Within GGA-PBEsol, monoclinic ordered GeS0.2Se0.4Te0.4 (space group Cm, #8) (remark: doubtful: the gap is so narrow that the bands may be inverted) is found to have a hole mass (harmonic mean over directions) of 0.094 m_e.
Within GGA-PBEsol, tetragonal sodium zinc arsenate (NaZnAsO4) (space group I-4, #82) (remark: doubtful) is found to have a hole mass (harmonic mean over directions) of 3.071 m_e.
monoclinic BeCuGaSe3 (space group Cm, #8) was studied in MVS (remark: doubtful), where its hole mass (harmonic mean over directions) equals 0.962 m_e.
YCd2AsO6 (space group R3) was studied in r²SCAN+rVV10, where its hole mass (harmonic mean over directions) equals 2.793 m_e.
rhombohedral CaMg2WO6 (space group R3, #146) was studied in GGA-PBEsol (remark: doubtful), where its hole mass (harmonic mean over directions) equals 4.256 m_e.
cubic Sr6SnS8 (space group Fm-3m, #225) was studied in SCAN, where its hole mass (harmonic mean over directions) equals 0.661 m_e.
tetragonal MgLaNO (space group P4/mmm, #123) was studied in LAK (remark: doubtful), where its hole mass (harmonic mean over directions) equals 0.699 m_e.
tetragonal Li2ZnSiS4 (space group I-42m, #121) was studied in r²SCAN, where its hole mass (harmonic mean over directions) equals 1.203 m_e.
Within GGA-PBEsol, monoclinic ordered LuAl0.5In0.5O3 (space group P21/c, #14) (remark: doubtful) is found to have a hole mass (harmonic mean over directions) of 2.544 m_e.
trigonal CaMg2Al6C6 (space group P-31m, #162) was studied in GGA-PBEsol, where its hole mass (harmonic mean over directions) equals 0.651 m_e, its shear modulus (Hill average) equals 100.9 GPa, its Young's modulus (Hill average) equals 242.1 GPa, its highest zone-centre vibration of the computed cell equals 723.3 cm⁻¹, its energy of mixing from MgAl2C2 and CaAl2C2 in the P-3m1 structure equals 15.76 meV/atom and its Poisson's ratio (Hill average) equals 0.200.
Within DFT-LDA, cubic ZnTiIrGa (space group F-43m, #216) is found to have a hole mass (harmonic mean over directions) of 0.511 m_e.
monoclinic ordered Sn0.25Ge0.75S2 (space group C2, #5) was studied in GGA-PBEsol, where its hole mass (harmonic mean over directions) equals 0.616 m_e, its shear modulus (Hill average) equals 11.72 GPa, its Young's modulus (Hill average) equals 29.13 GPa, its highest zone-centre vibration of the computed cell equals 402.5 cm⁻¹, its energy of mixing from GeS2 and SnS2 in the I-42d structure equals -0.729 meV/atom and its Poisson's ratio (Hill average) equals 0.243.
orthorhombic HgP2 (space group Pna21, #33) was studied in GGA-PBEsol, where its hole mass (harmonic mean over directions) equals 0.421 m_e, its shear modulus (Hill average) equals 32.32 GPa, its Young's modulus (Hill average) equals 83.24 GPa, its Poisson's ratio (Hill average) equals 0.288 and its longitudinal speed of sound in a polycrystal equals 4.112 km/s.
rhombohedral CIn4Cl6O (space group R3m, #160) was studied in HSE06+D3(BJ) (remark: doubtful), where its hole mass (harmonic mean over directions) equals 1.043 m_e.
Within vdW-DF, rhombohedral ZnIn2GeO6 (space group R-3, #148) (remark: doubtful) is found to have a hole mass (harmonic mean over directions) of 1.685 m_e.
Within SCAN+rVV10, orthorhombic BAl3P2As2 (space group Pmm2, #25) is found to have a hole mass (harmonic mean over directions) of 0.318 m_e.
trigonal In5AlP6 (space group P3m1, #156) was studied in DFT-LDA, where its hole mass (harmonic mean over directions) equals 0.199 m_e.
Within GAM, BeCd2HgTe4 (space group I-42m) is found to have a hole mass (harmonic mean over directions) of 0.132 m_e, a shear modulus (Hill average) of 15.85 GPa, a Young's modulus (Hill average) of 40.87 GPa, an elastic constant C11 of 46.53 GPa, an elastic constant C12 of 24.72 GPa and an elastic constant C13 of 25.34 GPa.
Within TASK, rhombohedral CsLuTeSe (space group R3m, #160) (remark: doubtful) is found to have a hole mass (harmonic mean over directions) of 0.506 m_e.
Ag2AsPN4 (space group I-4) was studied in GGA-PBEsol (remark: doubtful), where its hole mass (harmonic mean over directions) equals 1.421 m_e.
tetragonal bismuth niobate (BiNbO4) (space group I41/a, #88) was studied in GGA-PBEsol, where its hole mass (harmonic mean over directions) equals 1.259 m_e.
rhombohedral ordered Ga0.75Al0.25P0.75Sb0.25 (space group R3m, #160) was studied in HISS, where its hole mass (harmonic mean over directions) equals 0.226 m_e and its highest zone-centre vibration of the computed cell equals 420.4 cm⁻¹.
Within r²SCAN, tetragonal Mg2AgAlSe4 (space group I-42m, #121) is found to have a hole mass (harmonic mean over directions) of 1.620 m_e.
Within r²SCAN+D3(BJ), tetragonal K2MgGeO4 (space group I-4, #82) is found to have a hole mass (harmonic mean over directions) of 3.484 m_e.
tetragonal ZnInAlS4 (space group I-4, #82) was studied in OFR2, where its hole mass (harmonic mean over directions) equals 0.526 m_e.
Within GGA-PBEsol, hexagonal GdSH (space group P63/mmc, #194) is found to have a hole mass (harmonic mean over directions) of 0.148 m_e, a shear modulus (Hill average) of 71.51 GPa, a Young's modulus (Hill average) of 171.7 GPa, an elastic constant C11 of 199.5 GPa, an elastic constant C12 of 52.00 GPa and an elastic constant C13 of 47.50 GPa.
orthorhombic RaMg2S2O (space group Immm, #71) was studied in r²SCAN, where its hole mass (harmonic mean over directions) equals 0.611 m_e.
trigonal Ca3Cd2Cu2As4 (space group P-3m1, #164) was studied in GGA-PBEsol (remark: doubtful: the gap is so narrow that the bands may be inverted), where its hole mass (harmonic mean over directions) equals 0.067 m_e.
Within DFT-LDA, monoclinic PbSn2ZnSe2S2 (space group Cm, #8) is found to have a hole mass (harmonic mean over directions) of 0.237 m_e and an energy of mixing from PbSn2ZnS4 and PbSn2ZnSe4 in the Cm structure of 7.587 meV/atom.
Within WC, rhombohedral LiK2BiBr6 (space group R3, #146) (remark: doubtful) is found to have a hole mass (harmonic mean over directions) of 2.391 m_e.
Within HSE, cubic Na2SrOsO6 (space group Fm-3m, #225) (remark: doubtful) is found to have a hole mass (harmonic mean over directions) of 2.822 m_e.
trigonal scandium oxysulfide (Sc2O2S) (space group P-3m1, #164) was studied in GGA-PBEsol, where its hole mass (harmonic mean over directions) equals 0.678 m_e, its shear modulus (Hill average) equals 78.52 GPa, its Young's modulus (Hill average) equals 200.3 GPa, its elastic constant C11 equals 243.9 GPa and its elastic constant C12 equals 107.3 GPa.